Computed values

| Crystal | Space group | Case | Theory | Remark | Result |
|---|---|---|---|---|---|
| ordered Cd0.2Hg0.2Zn0.6Te | No. 160 | arsenic replacing tellurium (site 1 of 5), 1 out of 20 | r²SCAN+rVV10 | - | theoretical largest spacing between adjacent energy levels near the Fermi level 0.923 eV; theoretical highest occupied to lowest unoccupied eigenvalue gap 0.000 eV |
| beta-CuPd | - | arsenic replacing palladium, 1 out of 16 | r2SCAN | doubtful | DOS within ~0.4 eV of EF 0.572 states/eV per atom |
| AuGaPdPt | No. 99 | - | HSE12s | - | DOS within ~0.4 eV of EF 0.208 states/eV per atom |
| BiCa2O6Sn | No. 146 | neutral interstitial hydrogen atom, 30-atom simulation cell | r2SCAN | - | maximum host-atom displacement 0.355 angstrom |
| In5Sn | R32 | (10-10) surface, 4.9 Å film | HSE06 | - | work function Φ 4.14 eV |
| Mg4Sc6HfZr | I4/mmm | - | PET-MAD-S 1.6 (machine-learned potential) | - | G_Hill 24.55 GPa; aggregate Young's modulus Y (VRH) 63.73 GPa; max. Γ phonon freq. (computed cell) 246.0 cm^-1; Mg2Sc3Hf–Mg2Sc3Zr mixing energy (P4/mmm endmembers as reference) -0.270 meV atom⁻¹; polycrystalline Poisson's ratio ν (Hill average) 0.298; polycrystalline longitudinal elastic wave velocity vl 4.790 km/s |
| Br4Cl2SeTl2 | No. 87 | - | r2SCAN | - | average electron effective mass 0.40 m_e |
| C3Ta2Zr | No. 139 | neutral vacancy on the carbon sublattice (next to 2 Ta and 4 Zr), 30-atom simulation cell | r2SCAN | - | average displacement of first-nearest-neighbor atoms away from the defect site 0.078 angstrom; maximum host-atom displacement 0.168 angstrom |
| IPSrZr | No. 160 | (11-20) facet, 8.1 Å thick layer | r2SCAN | - | VBM depth below vacuum 2.27 eV |
| Cd3S2Te | No. 44 | (1 0 0) facet, 8.5 Å thick layer | r2SCAN | - | surface energy γ 0.35 J m⁻² |
| BeSiTe4Tl2 | No. 121 | (1 0 0) facet, 8.3 Å thick layer | LDA | - | E_vac − E_CBM 4.98 eV |
| Cl4Cu2Zn | No. 121 | - | PET-OMat-S (machine-learned potential) | - | E_f -0.87 eV atom⁻¹ |
| Co3GaMn2 | No. 164 | - | PBEsol | - | DOS within ~0.4 eV of EF 0.710 states/eV per atom; spin polarization ratio near the Fermi energy 71.29 %; largest local magnetic moment (spin contribution) 2.634 μB |
| Cl2N3S2V | No. 2 | - | r²SCAN+D3(BJ) | - | theoretical largest spacing between adjacent energy levels near the Fermi level 0.831 eV; theoretical highest occupied to lowest unoccupied eigenvalue gap 0.831 eV |
| Mg2O4Si | No. 164 | silver replacing silicon, 1 out of 4 | BLYP | - | total magnetic moment per cell 1 μB; largest local magnetic moment (spin contribution) 0.652 μB |
| Ba3Nb2O9Sr | No. 164 | chromium replacing niobium, 1 out of 4 | PBEsol | - | energy of substitution 4.17 eV |
| Mo2N4NbTi | No. 187 | (11-20) facet, 4.3 Å thick layer | vdW-DF-cx | - | DOS within ~0.2 eV of EF 0.735 states/eV per atom |
| BNaO4Ti | No. 82 | - | MACE-MPA-0 (machine-learned potential) | - | G_Hill 33.67 GPa; aggregate Young's modulus Y (VRH) 83.90 GPa; elastic modulus C11 110.5 GPa; elastic modulus C12 18.64 GPa; elastic modulus C13 34.88 GPa; elastic modulus C33 97.64 GPa |
| Pt5SbSc | No. 123 | - | MACE-MPA-0 (machine-learned potential) | - | mean atomic volume 17.7 Å^3/atom |
| PPd3Pt | No. 12 | silver replacing platinum, 1 out of 6 | SG4 | doubtful: it includes the strain energy of another functional's geometry | energy of substitution 0.55 eV |
| B6CNa | No. 38 | - | PET-MAD-S 1.6 (machine-learned potential) | - | G_Hill 176.0 GPa; aggregate Young's modulus Y (VRH) 401.9 GPa; max. Γ phonon freq. (computed cell) 1357 cm^-1; polycrystalline Poisson's ratio ν (Hill average) 0.141; polycrystalline longitudinal elastic wave velocity vl 12.74 km/s; transverse wave speed cT in a polycrystalline solid 8.234 km/s |
| ordered K0.2Na0.8I | No. 139 | (1 0 0) facet, 9.3 Å thick layer | PBEsol | - | VBM depth below vacuum 5.52 eV |
| Ag2BaZn2 | No. 139 | (1 0 0) facet, 4.7 Å thick layer | WC | - | surface energy γ 0.95 J m⁻² |
| PtAg3 | Pm-3m | Fe substituting for Pt, 1 in 8 | r2SCAN | - | a 4.049 angstrom; mean dopant–neighbour distance over the 12 closest atoms 2.854 angstrom; lattice volume change on a per-atom basis -0.172 % |